Calculated properties

| formula | space group | case | functional | remark | result |
|---|---|---|---|---|---|
| HfZrO4 | P-1 | Cd on Hf's site, an ordered alloy | r²SCAN with HSE06 band edges + a polaron self-interaction correction | a charge may not be stable; such peaks were too low in GaN | peak photon energy emitted if electron capture by the -1 charge state is radiative 3.08 eV |
| tetragonal perovskite BaTiO3 | - | Pt(Ba) defect | r²SCAN with HSE06 band edges | the perfect host is probably unstable at 0 K; such peaks were too low in GaN | peak photon energy emitted if electron capture by the +1 charge state is radiative 0.92 eV |
| zinc-blende AlAs | F-43m | interstitial Mn | r²SCAN with HSE06 band edges | a lower state may be missing; such peaks were too low in GaN | emission peak energy for radiative hole capture in charge state +1 0.92 eV |
| ScAl7N8 | Cm, #8 | vanadium atom occupying a Sc lattice site, an ordered alloy | r²SCAN with HSE06 band edges | such peaks were too low in GaN; this method missed its lab check on levels | emission peak energy for radiative hole capture in charge state 0 2.21 eV |